Computed values

At the SCC-DFTB+LJ (tight binding) level, C18H14O2S2 (P-1) (at 4 GPa) (remark: doubtful) shows an electron effective mass of 2.20 electron masses.
According to AM05, B2 Ga1 Lu1 O6 (#148) has an electron effective mass of 0.62 electron masses.
According to LDA, Ba1 Bi1 Li1 S1 Se2 (#63) has an electron effective mass of 0.27 electron masses.
According to PBEsol, Ga1 La1 Se2 (#8) has an electron effective mass of 0.48 electron masses.
At the LAK level, Cd1 Pb5 Se1 Te5 (#156) (lattice parameters set to Pb5ZnSeTe5 values) shows an electron effective mass of 0.23 electron masses.
According to LAK, CS2 (carbon disulfide) (#136) (remark: doubtful) has an electron effective mass of 1.11 electron masses.
According to r2SCAN, okayamalite (Ca2B2SiO7) has an electron effective mass of 0.58 electron masses.
According to BLYP+D3, SrBi2O4 (C2/m) (-3% biaxial strain in the (100) plane, other dimensions held) (remark: doubtful) has an electron effective mass of 0.46 electron masses.
At the HLE16 level, Al2 O6 Te1 (#162) (under biaxial strain of +1.5% in the (11-20) plane) shows an electron effective mass of 0.34 electron masses.
At the PBEsol level, BaZnO2 (P3121) (-1% uniaxial strain along [0001]) shows an electron effective mass of 0.37 electron masses.
According to r2SCAN, Cd3 Se5 Te1 Zn3 (#156) (under biaxial strain of +1.6% in the (0001) plane) has an electron effective mass of 0.11 electron masses.
At the vdW-DF3-opt2 level, C4H8N10O8 (#2) (remark: doubtful) shows an electron effective mass of 4.55 electron masses.
At the r2SCAN level, Sr3SnHf2O9 (P4/mmm) (at 1.5 GPa) shows an electron effective mass of 0.44 electron masses.
At the HSE06 level, Br2 I1 Na1 (#166) shows an electron effective mass of 0.43 electron masses.
At the r2SCAN level, As1 H1 Mg1 Zn1 (#166) shows an electron effective mass of 0.25 electron masses.
According to mBJ, Be2 Mg1 S5 Zn2 (#160) (remark: doubtful) has an electron effective mass of 0.48 electron masses.
At the PBEsol level, Cs2 Pd1 Te2 (#71) shows an electron effective mass of 0.61 electron masses.
At the rev-vdW-DF2 level, HfCl4 (hafnium tetrachloride) (#13) (under biaxial strain of -2% in the (001) plane) shows an electron effective mass of 2.39 electron masses.
According to vdW-DF3-opt1, Cd1 Ga2 O6 Si1 (#146) has an electron effective mass of 0.24 electron masses.
According to r2SCAN+D3(BJ), C10H2I2O2S2 (#14) (P = 1.5 GPa) (remark: doubtful) has an electron effective mass of 2.26 electron masses.
According to HSE03+SOC, C16H8F4I2N2O2 (#2) has an electron effective mass of 1.67 electron masses.
According to HSE06, Ag2 Mg1 S4 Sn1 (#121) has an electron effective mass of 0.22 electron masses.
According to GFN1-xTB (tight binding), Mo3 Se8 W1 (#187) (biaxially strained by -3% in the (0001) plane, cell otherwise fixed) (remark: doubtful: it relaxed to a cell whose proportions differ from the given one's by over 8%) has an electron effective mass of 0.76 electron masses.
According to r2SCAN, Hg2 Mg3 Te5 (#160) has an electron effective mass of 0.08 electron masses.
At the r2SCAN+D3(BJ) level, C15H7Cl2N4O2 (P21/c) (at 0.5 GPa) shows an electron effective mass of 0.91 electron masses.
According to r2SCAN+D3(BJ), C18H12Br4 (P-1) (+1.2% biaxial strain in the (001) plane) (remark: doubtful) has an electron effective mass of 0.72 electron masses.
At the mBJ level, Al3 As7 Ga4 (#5) (C2 ordering, 62% unlike pairs) shows an electron effective mass of 0.12 electron masses.
At the GLLB-SC level, Cd1 S1 Se2 Te3 Zn5 (#6) shows an electron effective mass of 0.11 electron masses.
At the PBEsol level, Cs3 H3 Mo1 O3 (#146) (+1% uniaxial strain parallel to [1-100]) shows an electron effective mass of 1.08 electron masses.
At the rVV10 level, C2 N2 Te3 (#62) (P = 1 GPa) shows an electron effective mass of 0.60 electron masses.
According to TASK, Cs1 Hg1 N3 O6 (#146) (biaxially strained by -4.5% in the (0001) plane, cell otherwise fixed) has an electron effective mass of 0.49 electron masses.
According to LDA, Hg1 Mg5 S4 Se2 (#156) has an electron effective mass of 0.20 electron masses.